Simulation summary

dipolar dissociation (DD) channel e + CF3CH2CF3 → H⁻ + [CF3CHCF3]⁺ + e (gas phase, rearranged cation), parent molecule: 1,1,1,3,3,3-hexafluoropropane by ωB97M-V//ωB97X-D3(BJ) (remark: not checked against measurements) → minimum energy thermochemically required for the reaction at 0 K 12.98 eV
a-Si4O5N2, one Xe atom, at one cell's bottleneck, in a ring of 6 Si, 1 N and 5 O atoms, centred 1.95 Å from the nearest atom of the undisturbed glass, closest contact Xe to O 2.69 Å by rev-vdW-DF2 on r2SCAN+rVV10 geometries (remark: not checked against measurements; a learned potential made the glass) → permeation barrier (highest point on the lowest-barrier path through the glass, relative to the free gas) 4.33 eV, diffusion activation energy E_D (maximum along the most favourable pathway through the glass, measured from the most stable site) 4.44 eV
CuAl2 (I4/mcm), Ti-C pair (Ti on Al's site and interstitial C), θ phase structure, 96-site supercell by RPBE on rescaled r2SCAN geometries (remark: not checked against measurements; the interaction reaches far, so further shells and periodic images may matter) → E_bind for the most energetically favourable geometry found (positive if bound) 0.133 eV
the reaction W(N(CH3)2)* → W* + N(CH3)2* on W(110) by RPBE//rev-vdW-DF2 → activation energy from the adsorbed reactant 0.56 eV
beta-silicon nitride, complex formed by a vacancy on the nitrogen sublattice and a carbon-on-nitrogen substitution, charge +2, C1 but nearly Cs symmetry, local vibrational mode: the only one, mainly a stretch of Si-C by HSE06 at r2SCAN's lattice (remark: the structure may be metastable in r2SCAN) → harmonic vibrational frequency 1217 cm⁻¹
rutile cell of 8 TiO2 formula units with substitution of 1 Al for Ti and 1 Cl for O, lowest arrangement found, stress-free, space group Cm by r2SCAN+rVV10 (remark: not checked against measurements) → effective coordination number of Ti 5.2, largest Ti displacement magnitude u_max from ideal positions 0.41 Å, largest O displacement magnitude u_max from ideal positions 0.14 Å, largest Cl displacement magnitude u_max from ideal positions 0.11 Å
decomposition of chemisorbed or physisorbed Al(CH2CHCH2)I to surface-bound Al(CH2CHCH2) and I on Al/Rh-terminated RhAl(110) by rev-vdW-DF2 (remark: this method missed its lab check; DFT didn't follow the whole path) → activation energy from the adsorbed reactant 0.10 eV
dissociation of adsorbed NH2 into adsorbed NH and H on Ir(211) by optB88-vdW//rev-vdW-DF2 (remark: not checked against measurements) → ΔE of reaction with adsorbates at infinite separation 0.14 eV
rutile TiO2 with 2 Al for Ti and 1 O vacancy in 8 formula units, lowest arrangement found, (001) film at -2% biaxial strain, space group Cm, the ideal rutile cell's axes a ≤ b by DFT (PBEsol) (remark: the same calculation in r2SCAN+rVV10 missed its lab check; r2SCAN+rVV10 missed a lab check of how strain shifts anatase's soft mode; undoped rutile TiO2 comes out much too soft) → soft-mode frequency ω_s in the a direction 263 cm⁻¹, frequency of the soft mode polarized along b 263 cm⁻¹, frequency of the soft mode polarized along c 122 cm⁻¹, fraction of the a-axis ionic permittivity due to the soft mode 0.12, fractional soft-mode contribution to ε_ion along b 0.12, relative weight of the soft mode in the phonon part of the permittivity (E ∥ c) 0.18
TaCp(CO) adsorbed on Al-terminated Al3Ta(110) by r2SCAN+rVV10//rev-vdW-DF2 (remark: the same calculation in rev-vdW-DF2 missed its lab check) → ΔE_form (ref. Ta(s), CH4(g), H2O(g), H2(g)) 6.49 eV
Nb (niobium metal) (Im-3m), unsupported nanowire of diameter 0.75 nm with its axis along [111], made, 7 atoms per repeat by r2SCAN meta-GGA (remark: magnetic here, unlike the bulk, perhaps spuriously) → average bond length change upon relaxation from the ideal cut -3.7 %, maximum wire width measured from nucleus to nucleus 5.1 Å
amorphous InGaZnO4, O atom (bonded to 3 In and 1 Ga; 2.67 Å from the defect) at an O vacancy (charge 0; the missing O was bonded to 3 In and 1 Ga; nearest metals In at 1.8 Å, In at 2.0 Å, In at 2.2 Å, Ga at 2.4 Å and Ga at 3.3 Å) by LAK on r2SCAN geometries (remark: such values missed their lab check; a learned potential made the glass) → ¹⁷O quadrupolar coupling constant C_Q -2.01 MHz
ZrSi2 (Cmcm), Si on Zr's site paired with one Zr vacancy by r2SCAN + transition-state theory with r2SCAN vibrations (remark: this method missed its lab check on diffusion in compounds; a lower path may exist) → log10(D_defect,a / cm² s⁻¹) at 300 °C -27.0
a-In–Ga–Zn–O with cation ratio In:Ga:Zn = 2:1:1, In atom (bonded to 5 O and 1 H; to 5 O without the defect; 1.78 Å from the defect) at an O vacancy holding one H (charge -1; as H on metal; the missing O was bonded to 1 In, 1 Ga and 2 Zn; nearest metals In at 1.8 Å, Zn at 2.0 Å, Zn at 2.3 Å, Ga at 2.7 Å and Ga at 3.5 Å) by r2SCAN meta-GGA (remark: not checked against measurements; a learned potential made the glass; it may ionize in a larger cell; metals trap two of the electrons, and in HSE06 such forms are almost never as stable as charge +1; without the cell's charged background, about 0.2 eV higher per unit of positive charge; with the core hole its sign may differ) → In 1s XPS binding energy shift (initial-state approximation) referenced to the mean of all In sites in the defect-free film 0.10 eV, initial-state contribution to the In 1s binding energy shift, referenced to the same atom with no defect present 0.08 eV
Al-doped polar orthorhombic Hf0.5Zr0.5O2 (Pca2₁) with Al on 6.25% of cation sites and charge-compensating vacancies on 1.56% of O sites, (001) film at +2% biaxial strain, one quasi-random Hf15Zr15Al2O63 cell, uniform polarization reversal with oxygen crossing the cation planes, through Pbcm by r2SCAN+rVV10 → mean anion displacement relative to the cations 0.800 Å, effective charge of an anion over its travel -2.06 e
the gas-phase ion-pair formation e⁻ + MoO2(NMe2)2 → MoO(NMe2)2⁺ + O⁻ + e⁻ by B2GP-PLYP-D3(BJ)//ωB97X-D3(BJ) (remark: not checked against measurements) → minimum energy thermochemically required for the reaction at 0 K 11.65 eV
aqueous cleavage of the Sn-O bond of Sn(OH)3-OIn(OH)2(H2O) (a cluster model of an oxide of In, Ga, Zn or Sn, such as IGZO or ITO) by water, 3 further explicit waters, in pure water, hydrolysis by r2SCAN-D4/SMD//B3LYP-D4 (remark: this method missed its lab check; the metal has fewer neighbors than in many solids, so may react far more easily than its film; the metal may hold too few waters; ωB97M-V's barriers on metals are below measured ones; forms with a further bridge, which can be much lower, were left out) → maximum Gibbs energy rise from the reactants or any minimum to a later transition state at 25 °C 49.2 kJ mol⁻¹, log₁₀(k_TST/s⁻¹) per bond (pure H₂O, 25 °C) 4.2
gas-phase dissociation Ge(O)Me → GeMe + O by B2GP-PLYP-D3(BJ)//ωB97X-D3(BJ) (remark: not checked against measurements) → D_0 4.63 eV
amorphous gallium zinc oxide with an atomic Ga:Zn ratio of 1:5, O atom (bonded to 4 Zn at 1.95 to 2.02 Å) (the lower in coupling of 2 such), defect-free, quenched sample 1 by LAK on r2SCAN geometries (remark: such values missed their lab check; a learned potential made the glass) → ¹⁷O quadrupolar coupling constant C_Q 0.88 MHz
bixbyite indium(III) oxide (Ia-3), sulfur-on-oxygen substitution, charge +3, spin 1/2, about C1 symmetry, nucleus: O with 1 S at 1.59 Å and 2 In at 2.42 to 2.44 Å, 1.59 Å from the atom with the most spin by DD-PBE0 on HSE06 geometries (remark: this charge is never the stable one) → ¹⁷O Fermi contact term -20.7 MHz, A_dip(¹⁷O) (A∥ = A_iso + 2A_dip) -41.6 MHz, nuclear quadrupole coupling constant of ¹⁷O -9.06 MHz, N↑ − N↓ in the atom's Voronoi cell 0.232 electrons
gaseous RuH3, name: ruthenium trihydride by ωB97M-V//ωB97X-D3(BJ) → energy of the rearranged cation relative to the cation at the neutral geometry -1.31 eV
clean Ge(001)-2×1, reaction SiH3CH3(g) → SiH2CH3* + H* (dissociative adsorption) at neighbouring atoms of two dimers in one row (bare Ge and bare Ge), 2.56 nm² cell by HSE06-D3(BJ)//r2SCAN+rVV10 (remark: r2SCAN+rVV10 missed its lab check on barriers) → activation barrier relative to the adsorbed state 0.73 eV, ΔE‡ measured from the infinitely separated reactants 0.14 eV, reverse activation barrier E_a(rev) 1.64 eV, overall reaction barrier, maximum energy rise from any state to a subsequent state 0.73 eV
PCl3 adsorbed on amorphous Al2O3 with 7.2 OH per nm², coverage 0.90 per nm², intact by HSE06-D3//r2SCAN+rVV10 (remark: not checked against measurements; one small patch, and a learned potential made the glass; the surface is metastable, as it has a lower form; at best metastable, as a reacted form is lower in r2SCAN+rVV10) → E_ads (negative for stable adsorption) -0.83 eV
single Hf atom on freestanding 1H-MoS2 monolayer with an S divacancy formed by removing the top and bottom S atoms of one column by HSE06+rVV10 on r2SCAN+rVV10 geometries (remark: not checked against measurements) → E_b for penetration through the sheet, from the landing site 3.58 eV